Simulation summary

According to hybrid DFT (HSE06), VBSe in R3̄m has a calculated energy band gap of 0.00 eV.
At the MS-B86bl level, Ca2La2Pd2CuAg in Cm (at 1.5 GPa) shows an electronic density of states near the Fermi level (within about 0.2 eV) of 0.663 states/eV per atom.
At the r2SCAN+rVV10 level, Mn₃CrTe₈ in R3̄m shows an electronic density of states near the Fermi level (within about 0.4 eV) of 0.365 states/eV per atom, a spin polarization P close to the Fermi level of 51.47 % and a maximum local spin moment of 3.583 μB.
At the hybrid DFT (HSE06) level, Rb2HCl in P4/mmm shows an electron effective mass m* of 0.57 mₑ.
At the DFT-PBEsol level, TaPtGe in Pnma shows an elastic Debye temperature θD of 215.1 K.
According to DFT-PBEsol, Cu2Tl2SiGeSe8 in C2 has an orientationally averaged effective hole mass (harmonic average) of 0.143 mₑ.
At the hybrid DFT (HSE06) level, IrMnLaP₂ in F222 (remark: doubtful: it includes the strain energy of another functional's geometry) shows a formation energy of -0.76 eV per atom.
At the DFT-PBEsol level, pyrochlore-type In₂Si₂O₇ (biaxially strained by +2% in the (001) plane, cell otherwise fixed) shows an electron effective mass m* of 0.25 mₑ.
At the MGGAC level, C₁₀H₆Cl₂N₂S₂ in P1̄ (remark: doubtful) shows an orientationally averaged effective hole mass (harmonic average) of 7.192 mₑ.
At the HSE12s level, Ta₂Sc₄O₁₁ in P1̄ shows a calculated direct gap Eg,dir of 5.536 eV.
According to PET-MAD-S 1.6 (machine-learned potential), Ti₁₀B₅CSi₄ in Pm has a cell volume per atom of 13.2 Å³/atom.
At the optB88-vdW level, Zr5N4 in I4/m shows an electronic density of states near the Fermi level (within about 0.2 eV) of 0.466 states/eV per atom.
According to rev-vdW-DF2, Zr₄S₂Se₅Te in P3m1 (biaxially strained by -1.5% in the (0001) plane, cell otherwise fixed) has an electronic density of states near the Fermi level (within about 0.4 eV) of 0.220 states/eV per atom, a strain energy per atom of 4.958 meV/atom and an average in-plane stress (tensile positive) of -2.107 GPa.
At the r2SCAN+D3(BJ) level, C₁₀H₁₀CuN₂S₈ in P1̄ shows an electronic density of states near the Fermi level (within about 0.4 eV) of 0.153 states/eV per atom.
At the DFT-PBEsol level, CdLiLaAs₂ in P3m1 (biaxially strained by -0.75% in the (0001) plane) shows a cell volume per atom of 23.0 Å³/atom.
According to DFT-PBEsol, GaPt₄Mg₃ in P4/mmm has a lowest zone-centre optic mode frequency (negative when imaginary) of 50.04 cm⁻¹.